Calculated properties

crystal; symmetry; system; functional; remark; result; experiment
Nb(110) slab; -; slab thickness = 14.0 Å; MACE-MPA-0 (machine-learned potential); -; surface energy σ 2.05 J/m2; Nb (Im-3m): mean surface energy = 2.21 J/m² (at melting point, in vacuum, zero creep)
Sn2GeSeTe2; P3m1; -; DFT-PBEsol; -; "unit-cell edge length a 4.270 Å; c lattice constant 10.58 Å"; -
HfN; F-43m; -; DFT-PBEsol; -; unit-cell edge length a 4.862 Å; -
Zr2GaSb; Amm2; (010) surface, 3.9 Å film; DFT-PBEsol; -; E_vac − EF 4.11 eV; -
Zn2SSe; P3m1; (11-20) surface, 7.8 Å film; HSE06@PBE; -; calculated E_gap 3.49 eV; -
Ni2GeSi; Pmn21; -; PET-OMat-S (machine-learned potential); without LO-TO splitting; top zone-centre optical mode 383 cm-1; -
tetradymite-type Sb2SeTe2; R-3m; freestanding sheet, 2-layer slab; DFT (LDA); -; ionization energy 5.00 eV; -
Ag2In5; -; (001) thin film, roughly 7 Å in thickness, a {210} face of the cubic parent, outermost indium substituted with gold; DFT-PBEsol; -; calculated E_gap 0.00 eV; -
GaAlS3; C2/m; -; DFT-PBE; -; electron band mass 0.17 m_e; -
MoSi3C4; P-43m; -; DFT-PBE; "not the ground state; doubtful"; "mean density of states in a window of roughly ±0.4 eV centred on EF 0.340 states/eV per atom; maximum local spin moment 1.227 μB"; -
Ta2NbWC4; P3m1; neutral Ta-site vacancy (site 1 of 2), 32-atom supercell, elemental reference states; MACE-MPA-0 (machine-learned potential); -; E_f 3.83 eV; -
HfTiSi2(100) slab; Pmn21; slab thickness = 5.6 Å; revPBE; doubtful: it includes the strain energy of another functional's geometry; surface energy σ 1.79 J/m2; -
InAlBAs3(11-20) slab; P3m1; slab thickness = 3.9 Å; WC; -; calculated E_gap 1.46 eV; -
6H-ZnS; P63mc; neutral native Zn interstitial, 36-atom simulation cell; HSEsol; -; "calculated maximum bandgap in the neighbourhood of the Fermi energy 1.826 eV; calculated electronic gap between occupied and empty levels 1.363 eV"; undoped ZnS (6H, P63mc): band gap = 3.84 eV
Fe2Pt2NiPd; P1; -; DFT-PBEsol; -; magnetic moment 1.27 μB/atom; -
3R-GaSe; -; freestanding sheet, 2-layer slab; PBE+D3(BJ); -; CBM depth below vacuum 3.99 eV; GaSe (phase not stated): electron affinity = 3.35 eV